Calculated properties

Co2VO5 [#2] was studied in r2SCAN meta-GGA, where its formation enthalpy equals -1.80 eV per atom.
Within r2SCAN meta-GGA, Na2Cu5S5 [#160] is found to have a formation enthalpy of -0.55 eV per atom.
Within r2SCAN+rVV10, NaBa7N2 [#187] is found to have a formation enthalpy of -0.37 eV per atom.
KEuCu2Te4 [#99] was studied in r2SCAN meta-GGA, where its formation enthalpy equals -0.79 eV per atom.
Ti5AgSb3 [#193] was studied in DFT (PBEsol), where its formation enthalpy equals -0.49 eV per atom.
Ca3AsBr3 [#221] was studied in DFT (PBE), where its formation enthalpy equals -1.79 eV per atom.
Within r2SCAN meta-GGA, La2AuTl [#123] is found to have a formation enthalpy of -0.68 eV per atom.
Tl4SiS4 [#216] was studied in DFT (PBE), where its formation enthalpy equals -0.44 eV per atom.
Within r2SCAN meta-GGA, NaVN2 [#166] is found to have a formation enthalpy of -0.74 eV per atom.
Within DFT (PBE), SmN [P63mc] is found to have a formation enthalpy of -1.39 eV per atom. In the lab, SmN (rock salt, Fm-3m) shows a formation enthalpy of -330 kJ/mol, or -1.71 eV/atom.
Ti2AuN MAX phase was studied in r2SCAN meta-GGA, where its formation enthalpy equals -1.22 eV per atom.
ScNiAlSi [#36] was studied in DFT (PBE), where its formation enthalpy equals -0.71 eV per atom.
Within r2SCAN meta-GGA, MnPdZn [#107] is found to have a formation enthalpy of -0.41 eV per atom.
Within r2SCAN+U, Yb6Ni3Al7O24 [#15] is found to have a formation enthalpy of -3.01 eV per atom.
Within HSEsol, Ag2PdBr6 [#87] is found to have a formation enthalpy of -0.34 eV per atom.
terbium chromate(V) (TbCrO4) [#14] was studied in r2SCAN+U, where its formation enthalpy equals -2.75 eV per atom.
Within r2SCAN meta-GGA, BaAg2Se2 [#164] is found to have a formation enthalpy of -1.04 eV per atom.
FeTiS2 [#164] was studied in r2SCAN+rVV10, where its formation enthalpy equals -1.09 eV per atom.
SrZnSiO4 [P1] was studied in DFT (PBE), where its formation enthalpy equals -2.54 eV per atom.
Within r2SCAN meta-GGA, Co(OH)F [Pnma] is found to have a formation enthalpy of -1.52 eV per atom.
Within DFT (PBE), NiVSe [#62] (NM calculation) is found to have a formation enthalpy of -0.12 eV per atom.
CuZnBS3 [#9] was studied in HSEsol, where its formation enthalpy equals -0.63 eV per atom.
Within r2SCAN+U, Sr2FeO2(BO3) [Ima2] is found to have a formation enthalpy of -2.74 eV per atom.
Within r2SCAN meta-GGA, Nb4O5 [#119] is found to have a formation enthalpy of -2.38 eV per atom.
TaFe3 [#156] was studied in r2SCAN meta-GGA, where its formation enthalpy equals -0.05 eV per atom.
Within r2SCAN+rVV10, Cd2Mn3O8 [C2/m] is found to have a formation enthalpy of -1.90 eV per atom.
inverse spinel nickel cobaltite [#74] was studied in r2SCAN meta-GGA, where its formation enthalpy equals -1.28 eV per atom.
Lu2Mn3Ni14 [#166] was studied in r2SCAN meta-GGA, where its formation enthalpy equals -0.21 eV per atom.
NdMnNiGe2 [#66] was studied in r2SCAN meta-GGA, where its formation enthalpy equals -0.65 eV per atom.
HgHfF6 [#84] was studied in HSE06 hybrid DFT, where its formation enthalpy equals -3.02 eV per atom.
Within r2SCAN meta-GGA, lithium arsenide (Li3As) [#194] is found to have a formation enthalpy of -0.82 eV per atom. As measured, it has a formation enthalpy of -340 kJ/mol.
ZrCoSi3 [Cmmm] was studied in DFT (PBE), where its formation enthalpy equals -0.66 eV per atom.